DFT-PBEsol gives In3Al2P5 [R3m] (-1% biaxial strain in the (11-20) plane) a hole mass (harmonic mean over directions) of 0.244 m_e, an energy relative to the unstrained cell of 2.068 meV/atom and a mean in-plane stress, positive in tension of -1.432 GPa. PBEsol+SOC predicts that CuPd4Pt3 [I4/mmm] (P = 15 GPa) has a density of states within about 0.2 eV of the Fermi level of 1.214 states/eV per atom. MACE-MPA-0 (machine-learned potential) predicts that AlCuPt2 [P2/m] has a lowest optical phonon at the zone centre (negative if imaginary) of 51.21 cm⁻¹. DFT (r2SCAN) predicts that Al5Pt3Ti [Imm2] has a lattice constant a of 4.219 Å, a lattice constant b of 12.51 Å, a lattice constant c of 5.949 Å, a density of 8.126 g/cm³ and a mean distance to the nearest neighbour of 2.560 Å. hybrid DFT (HSE06) gives SnBi2SrO6 [R3] (biaxially strained by -2.4% in the (10-10) plane) a computed smallest direct gap of 4.337 eV, an energy relative to the unstrained cell of -14.85 meV/atom and a mean in-plane stress, positive in tension of -0.603 GPa. LAK gives VNb2Ta2C5 [R3m] (ε_biax = +1.5% in the (0001) plane, all other strains zero) a density of states within about 0.2 eV of the Fermi level of 0.369 states/eV per atom. BEEF-vdW predicts that AuLa [Pm-3m] has a volume of 27.7 Å³/atom. hybrid DFT (HSE06) gives FeCuBr2I2 [P1] a computed band gap of 2.02 eV. PBEsol+SOC predicts that MgV2O4 [I41/amd] (at 10 GPa) has a magnetic moment of 0.00 μB/atom. MACE-MPA-0 (machine-learned potential) gives Sb3Te3O [P63/m] a volume of 30.9 Å³/atom. RPA@r2SCAN predicts that AlGeP [P3m1] has a formation energy of -0.48 eV/atom. DFT (r2SCAN) gives Ti4Mn3Pd [P4/mmm] (-1.6% uniaxial strain along [110]) (remark: doubtful) a density of states within about 0.2 eV of the Fermi level of 0.677 states/eV per atom, a spin polarisation near the Fermi level of -51.23 %, a largest spin moment on one atom of 2.239 μB, an energy relative to the unstrained cell of 2.153 meV/atom and a uniaxial stress, positive in tension of -3.017 GPa.